RPBE//rev-vdW-DF2 predicts that Ru(PF2)(PF3) on Ru(0001) (remark: the same calculation in rev-vdW-DF2 missed its lab check) has a formation energy w.r.t. Ru(s) + HF(g) + PH3(g) + H2(g) of -2.88 eV. r²SCAN-D4//PBE0-D3(BJ) gives the gas-phase reaction Cu(hfac)(thf) → Cu(hfac) + THF (hfac: hexafluoroacetylacetonato, thf: tetrahydrofuran) (remark: this method missed its lab check) a bond dissociation enthalpy (BDE) at 298 K of 116.2 kJ mol⁻¹. LC-ωPBE gives an unsaturated bond on a Si atom bonded to three other Si atoms, close to the interface of HfSiO4 on Si(001) (0.6 Å into the Si from interface 1, the upper (001) face of Si against HfSiO4, total charge 0, reaction: Si• + H2 → Si-H + H) (remark: one path at one site in one model; the released atom ends up bonded, not free; the products have a lower arrangement; the same calculation in HSE06 missed its lab check) a formation energy of the final state from the neutral dangling bond and gas-phase H2 of 1.02 eV. r2SCAN gives a Ga atom (bonded to 4 O; 3.99 Å from the defect) at an O vacancy (charge 0; the missing O was bonded to 2 Ga and 1 Zn; nearest metals Zn at 1.6 Å, Ga at 1.6 Å, Ga at 2.7 Å, Zn at 3.7 Å and Ga at 3.7 Å) in amorphous gallium zinc oxide with an atomic Ga:Zn ratio of 1:1 (remark: such values missed their lab check; a learned potential made the glass) a ⁷¹Ga QCC (C_Q) of 21.2 MHz and an electric field gradient asymmetry parameter of 0.52. rev-vdW-DF2 gives the dissociation step *cyclo[C(CH2CH3)(SiI)CHCHCHCH] → *EtC5H4 + *SiI on Ni2Si(100) (δ phase, Ni-terminated, axes b < a < c) (remark: this method missed its lab check; only an estimate, as no saddle converged) an activation energy from the adsorbed reactant of 0.64 eV. ωB97X-D3(BJ) predicts that gaseous Te(NCO)2⁺ (doublet, cation of: bis(isocyanato)tellurium) has a shortest distance from the central tellurium atom to a ligand nitrogen atom of 1.914 Å, a longest center-to-ligand Te–N distance of 1.927 Å and an angle between two Te–N bonds of 97 deg. r²SCAN on r²SCAN+rVV10 geometries predicts that a Cl atom (bonded to 3 Rh of the surface) of the adsorbed product of the step TiCl4 → TiCl3* + Cl* on pristine rhodium (111) substrate (θ = 1.01 nm⁻²) (remark: the product may have lower forms) has a ground-state partial charge on Cl from Bader analysis of -0.40 e, an atoms-in-molecules (AIM) charge on Cl with the core vacancy present and its charge counted of 0.00 e and a change in adsorbate Bader electron population from the ground state to the core-hole state (overestimates electron transfer) of 0.66. LC-ωPBE-D3(BJ)/SMD//B3LYP-D4 gives the aqueous cleavage of the Si-O bond of SiF3-OSi(OSiH3)3 (a cluster model of SiO2) by OH⁻ (3 further explicit waters, etchant at 1 mol/L, an alternative to the lowest path found, associative path) (remark: this method missed its lab check; rough, as a constrained structure stands in for a saddle; the vibrations don't confirm a saddle) a largest free energy barrier at 25 °C measured from the reactants or any preceding minimum of 67.0 kJ mol⁻¹. harmonic transition-state theory on optB88-vdW//rev-vdW-DF2 gives the reaction CH3N(CH2)CH2* → CH3N(CH)CH2* + H* on Ni(111) (remark: the same calculation in rev-vdW-DF2 missed its lab check on barriers) a log10 of the forward rate constant in s⁻¹ at 200 °C of 8.0, a log10 of the forward rate constant in s⁻¹ at 300 °C of 8.9, a log10 of the forward rate constant in s⁻¹ at 400 °C of 9.6 and a log10 of the reverse rate coefficient in s⁻¹ per surface site at 300 °C, for unit coverages of the reacting species of 7.5. PBE0-D3(BJ)//ωB97X-D3(BJ) predicts that the gas-phase dissociative electron attachment e⁻ + In(vinyl) → In⁻ + C2H3 (remark: not checked against measurements; an atom's spin-orbit lowering may be too small) has a thermochemical threshold at 0 K of 2.12 eV. transition-state theory on rev-vdW-DF2//r²SCAN+rVV10 gives the reaction N-H* + HfCp2Me2 → N-Hf(C5H5)Me2* + CpH (HfCp2Me2 = bis(cyclopentadienyl)dimethylhafnium) on AlN(0001), with NH2 on three in four of the top Al atoms and NH3 on the rest (1.00 nm² cell, gas at 10 Pa) (remark: this method missed its lab check on sticking probabilities; crowded by its periodic images; other bonds change too; the polar slab has an unscreened field) a log10 of the net rate per site in s⁻¹ at 150 °C, ignoring competing reactions of -25.4, a log10 of the net rate per site in s⁻¹ at 250 °C, ignoring competing reactions of -20.9, a log10 of the net rate per site in s⁻¹ at 350 °C, ignoring competing reactions of -17.8 and a log10 of the net rate per site in s⁻¹ at 450 °C, ignoring competing reactions of -15.5. PBE0-D3(BJ)//ωB97X-D3(BJ) gives gaseous V(NEtMe)4 (name: tetrakis(ethylmethylamido)vanadium) (remark: not checked against measurements) a vertical ionization energy of 6.52 eV, an adiabatic ionization potential of 5.75 eV, an adiabatic electron affinity Eea of 0.52 eV and an anion VDE of 1.01 eV.